compound	system	method	remark	result
complexation equilibrium [Pb(H2O)6]²⁺ + H3SiO4⁻ ⇌ [Pb(H3SiO4)(H2O)3]⁺ + 3 H2O in water	ligand, in any protonation state: silicate	ωB97M-V/C-PCM//B3LYP-D4 with no outer waters	the same calculation in ωB97M-V/SMD missed its lab check	log₁₀ K_bind (25 °C) 18.1
aqueous complexation reaction [Au(H2O)4]3+ + C6H5N3 = [Au(C6H5N3)(H2O)3]3+ + H2O	ligand, in any protonation state: benzotriazole	PBE0-D3(BJ)/SMD//B3LYP-D4 with 12 explicit outer waters	the same calculation in ωB97M-V/SMD missed its lab check; the method's mean absolute error on like measurements is 2.2 log units	log₁₀ K_bind (25 °C) 7.1
formation of [Ni(NO3)3(H2O)3]⁻ from [Ni(NO3)2(H2O)4] and NO3⁻ in aqueous solution with release of H2O	ligand, in any protonation state: nitrate	PBE0-D3(BJ)/SMD//B3LYP-D4 with no outer waters	the same calculation in ωB97M-V/SMD missed its lab check; the method's mean absolute error on like measurements is 8.8 log units	log₁₀ K_bind (25 °C) -0.4
binding of C2O4²⁻ to [Co(C2O4)(H2O)4] in water to give [Co(C2O4)2(H2O)2]²⁻ and 2 H2O	ligand, in any protonation state: oxalate	ωB97M-V/C-PCM//B3LYP-D4 with no outer waters	the same calculation in ωB97M-V/SMD missed its lab check	log₁₀ K_bind (25 °C) 13.6
complexation equilibrium [Fe(C2H5NO2)(OH)(H2O)4]²⁺ + C2H4NO2⁻ ⇌ [Fe(C2H4NO2)2(H2O)2]⁺ + 3 H2O in water	ligand, in any protonation state: glycinate	LC-ωPBE-D3(BJ)/SMD//B3LYP-D4 with no outer waters	the same calculation in ωB97M-V/SMD missed its lab check; the method's mean absolute error on like measurements is 8.8 log units	log₁₀ K_bind (25 °C) 18.5
complexation equilibrium [Zn(H2O)6]²⁺ + C6H4NO2⁻ ⇌ [Zn(C6H4NO2)(H2O)4]⁺ + 2 H2O in water	ligand, in any protonation state: picolinate	ωB97M-V/SMD//B3LYP-D4 with 12 explicit outer waters plus a DLPNO-CCSD(T) correction found without them	the same calculation in ωB97M-V/SMD missed its lab check; the method's mean absolute error on like measurements is 2.3 log units	log₁₀ K_bind (25 °C) 8.5
aqueous complexation of [Pb(NH2OH)(H2O)5]²⁺ by NH2OH yielding [Pb(NH2OH)2(H2O)3]²⁺ + 2 H2O	ligand, in any protonation state: hydroxylamine	ωB97M-V/SMD//B3LYP-D4 with no outer waters	this method missed its lab check; the method's mean absolute error on like measurements is 8.1 log units	log₁₀ K_bind (25 °C) 3.0; ΔG° of reaction at 25 °C -16.9 kJ/mol
the aqueous equilibrium [Au(H2O)4]³⁺ + C5H7O2⁻ ⇌ [Au(C5H7O2)(H2O)3]²⁺ + H2O	ligand, in any protonation state: acetylacetonate	PBE0-D3(BJ)/SMD//B3LYP-D4 with no outer waters	the same calculation in ωB97M-V/SMD missed its lab check; the method's mean absolute error on like measurements is 8.8 log units; a structure keeps a stray imaginary mode	log₁₀ K_bind (25 °C) 48.7
the aqueous equilibrium [Ru(H2O)6]³⁺ + C3H6NO2⁻ ⇌ [Ru(C3H6NO2)(H2O)4]²⁺ + 2 H2O	ligand, in any protonation state: β-alaninate	r²SCAN-D4/SMD//B3LYP-D4 with no outer waters	the same calculation in ωB97M-V/SMD missed its lab check; the method's mean absolute error on like measurements is 8.8 log units	log₁₀ K_bind (25 °C) 31.2
NH2OH binding to [Fe(H2O)6]²⁺ in water (giving [Fe(NH2OH)(H2O)5]²⁺ + H2O)	ligand, in any protonation state: hydroxylamine	PBE0-D3(BJ)/SMD//B3LYP-D4 with no outer waters	the same calculation in ωB97M-V/SMD missed its lab check; the method's mean absolute error on like measurements is 8.8 log units	log₁₀ K_bind (25 °C) 2.0
the aqueous equilibrium [Cu(H2O)4]⁺ + C4H5NO4²⁻ ⇌ [Cu(C4H5NO4)(H2O)]⁻ + 3 H2O	ligand, in any protonation state: L-aspartate	DLPNO-CCSD(T)/CBS//B3LYP-D4 plus ωB97M-V/SMD solvation with no outer waters	the same calculation in ωB97M-V/SMD missed its lab check; the method's mean absolute error on like measurements is 9.5 log units	log₁₀ K_bind (25 °C) 16.0
the aqueous equilibrium [Au(NH3)3(H2O)]³⁺ + NH3 ⇌ [Au(NH3)4]³⁺ + H2O	-	LC-ωPBE-D3(BJ)/SMD//B3LYP-D4 with no outer waters	the same calculation in ωB97M-V/SMD missed its lab check; the method's mean absolute error on like measurements is 8.8 log units	log₁₀ K_bind (25 °C) 17.2
[Ga(H2O)6]^3+ + C7H5O2^- <=> [Ga(C7H5O2)(H2O)5]^2+ + H2O (aqueous)	ligand, in any protonation state: benzoate	LC-ωPBE-D3(BJ)/SMD//B3LYP-D4 with no outer waters	the same calculation in ωB97M-V/SMD missed its lab check; the method's mean absolute error on like measurements is 8.8 log units	log₁₀ K_bind (25 °C) 13.6
aqueous complexation reaction [Ga(H2O)6]3+ + CH5N = [Ga(CH5N)(H2O)5]3+ + H2O	ligand, in any protonation state: methylamine	ωB97M-V/C-PCM//B3LYP-D4 with no outer waters	the same calculation in ωB97M-V/SMD missed its lab check	log₁₀ K_bind (25 °C) 8.9
NH3 binding to [Ni(NH3)5(H2O)]²⁺ in water (giving [Ni(NH3)6]²⁺ + H2O)	-	PBE0-D3(BJ)/SMD//B3LYP-D4 with 12 explicit outer waters	the same calculation in ωB97M-V/SMD missed its lab check; the method's mean absolute error on like measurements is 2.2 log units	log₁₀ K_bind (25 °C) -0.7
complexation equilibrium [Zn(H2O)6]²⁺ + NO2⁻ ⇌ [Zn(NO2)(H2O)4]⁺ + 2 H2O in water	ligand, in any protonation state: nitrite	ωB97M-V/SMD//B3LYP-D4 with 12 explicit outer waters	this method missed its lab check; the method's mean absolute error on like measurements is 1.8 log units	log₁₀ K_bind (25 °C) 3.9; ΔG° of reaction at 25 °C -22.2 kJ/mol
NH3 binding to [Fe(NH3)5(H2O)]²⁺ in water (giving [Fe(NH3)6]²⁺ + H2O)	-	ωB97M-V/SMD//B3LYP-D4 with no outer waters	this method missed its lab check; the method's mean absolute error on like measurements is 8.1 log units	log₁₀ K_bind (25 °C) 1.4; ΔG° of reaction at 25 °C -7.7 kJ/mol
aqueous-phase conversion of [Bi(H2O)8]³⁺ to [Bi(H2PO4)(OH)(H2O)4]⁺ by uptake of HPO4²⁻ and loss of 3 H2O	ligand, in any protonation state: phosphate	LC-ωPBE-D3(BJ)/SMD//B3LYP-D4 with no outer waters	the same calculation in ωB97M-V/SMD missed its lab check; the method's mean absolute error on like measurements is 8.8 log units	log₁₀ K_bind (25 °C) 23.4
[Ru(H2O)6]^3+ + C2H3O2^- <=> [Ru(C2H3O2)(H2O)5]^2+ + H2O (aqueous)	ligand, in any protonation state: acetate	ωB97M-V/C-PCM//B3LYP-D4 with no outer waters	the same calculation in ωB97M-V/SMD missed its lab check	log₁₀ K_bind (25 °C) 26.9
aqueous-phase conversion of [Fe(H2O)6]³⁺ to [Fe(C3H6NO3)(H2O)4]²⁺ by uptake of C3H6NO3⁻ and loss of 2 H2O	ligand, in any protonation state: L-serinate	ωB97M-V/SMD//B3LYP-D4 with 12 explicit outer waters	this method missed its lab check; the method's mean absolute error on like measurements is 1.8 log units	log₁₀ K_bind (25 °C) 11.7; ΔG° of reaction at 25 °C -66.6 kJ/mol
the aqueous equilibrium [BF3(H2O)] + F⁻ ⇌ [BF4]⁻ + H2O	-	r²SCAN-D4/SMD//B3LYP-D4 with 12 explicit outer waters	the same calculation in ωB97M-V/SMD missed its lab check; the method's mean absolute error on like measurements is 1.9 log units	log₁₀ K_bind (25 °C) 2.2
the aqueous equilibrium [TiF5(H2O)]⁻ + F⁻ ⇌ [TiF6]²⁻ + H2O	-	DLPNO-CCSD(T)/CBS//B3LYP-D4 plus ωB97M-V/SMD solvation with no outer waters	the same calculation in ωB97M-V/SMD missed its lab check; the method's mean absolute error on like measurements is 9.5 log units	log₁₀ K_bind (25 °C) 16.2
ligand substitution [Co(H2O)6]²⁺ + C3H3N2⁻ ⇄ [Co(C3H4N2)(OH)(H2O)4]⁺ + H2O in aqueous medium	ligand, in any protonation state: pyrazole	ωB97M-V/SMD//B3LYP-D4 with 12 explicit outer waters	this method missed its lab check; the method's mean absolute error on like measurements is 1.8 log units	log₁₀ K_bind (25 °C) 8.7; ΔG° of reaction at 25 °C -49.7 kJ/mol
the aqueous equilibrium [Sn(H2O)5]²⁺ + C6H5N3 ⇌ [Sn(C6H5N3)(H2O)3]²⁺ + 2 H2O	ligand, in any protonation state: benzotriazole	ωB97M-V/SMD//B3LYP-D4 with no outer waters	this method missed its lab check; the method's mean absolute error on like measurements is 8.1 log units	log₁₀ K_bind (25 °C) -0.6; ΔG° of reaction at 25 °C 3.6 kJ/mol